Computed values

Na2LiMoCl6 (R3); r2SCAN+U; on-site magnetic moment m_Mo: 2.17 μ_B
Sc6SiBi2 (P-62m); r²SCAN; on-site magnetic moment m_Si: -0.07 μ_B
Y5GaBi2 (Pbam); r2SCAN+rVV10; on-site magnetic moment m_Ga: -0.09 μ_B; on-site magnetic moment m_Bi: -0.04 μ_B
VRu3Si2 (P4/mmm); r²SCAN; on-site magnetic moment m_V: 1.11 μ_B
Rb3La2NpTe6 (C2/m); r2SCAN+rVV10; on-site magnetic moment m_Np: 3.86 μ_B
CePd2P2 (I4/mmm); r²SCAN; on-site magnetic moment m_Ce: 0.86 μ_B
CsZnPuCl6 (P312); r2SCAN+rVV10; on-site magnetic moment m_Pu: 4.70 μ_B
FeNbF6 (P-1); r2SCAN+U; on-site magnetic moment m_Fe: 3.45 μ_B; on-site magnetic moment m_Nb: -0.48 μ_B
Y4NiTe (Pnma); r²SCAN; on-site magnetic moment m_Ni: 0.21 μ_B
CsNpV2O8 (C2/m); r²SCAN; on-site magnetic moment m_Np: 1.77 μ_B
Y4SnBiN (Cmcm); r2SCAN+rVV10; on-site magnetic moment m_Sn: -0.05 μ_B; on-site magnetic moment m_Bi: -0.03 μ_B; on-site magnetic moment m_N: -0.03 μ_B
KPb2NpCl8 (P2/m); r2SCAN+rVV10; on-site magnetic moment m_Np: 3.68 μ_B
Mn5Co4Ru (P4/mmm); r²SCAN; on-site magnetic moment m_Ru: -0.55 μ_B
RbTl2U3S8 (R3m); r2SCAN+rVV10; on-site magnetic moment m_U: 1.68 μ_B
Ag3TcI2Cl6 (C2/m); r2SCAN+rVV10; on-site magnetic moment m_Tc: 1.84 μ_B; on-site magnetic moment m_I: -0.08 μ_B
Na2Sr3NpO6 (C2/m); r2SCAN+U; on-site magnetic moment m_Np: 2.65 μ_B